Within DFT (r2SCAN), 2H-SiGe is found to have an energy relative to the Pmna structure of 22.95 meV/atom.